DFT results

- quartz (SiO2) in P3221, Nb(Si), charge 0, spin 1/2, about C2 symmetry, nucleus: Nb with 4 O at 1.89 to 1.90 Å, part of the defect and with the most spin: r2SCAN on HSE06 geometries (remark: transition-metal guests' couplings missed their lab check; much of the isotropic part may be the PAW potential's error; the PAW potential put a test molecule's isotropic part far off; the orbital term is left out, and may be large; in a test radical the isotropic part was over 25% off the all-electron value) isotropic hyperfine parameter a(⁹³Nb) 274 MHz
- gas-phase oxidative addition IrCp + Si2H6 → Ir(SiH3)2Cp: ωB97M-V//ωB97X-D3(BJ) (remark: this method missed its lab check on transition metals' reaction enthalpies; strong spin-orbit coupling is left out) ΔH_rxn at 298 K -346.9 kJ mol⁻¹, reaction Gibbs free energy (T = 100 °C, p = 1 bar) -278.5 kJ mol⁻¹, reaction Gibbs free energy (T = 200 °C, p = 1 bar) -259.5 kJ mol⁻¹, reaction Gibbs free energy (T = 300 °C, p = 1 bar) -240.6 kJ mol⁻¹, reaction Gibbs free energy (T = 400 °C, p = 1 bar) -221.7 kJ mol⁻¹